| crystal | space group | system | theory | result |
|---|---|---|---|---|
| monoclinic Sn5Te6 | #12 | - | r2SCAN+rVV10 | atomic volume 32 Å3/atom |
| KNdCdTe3 | Cmcm | (010) surface | r²SCAN | surface energy per unit area 0.2 J/m^2 |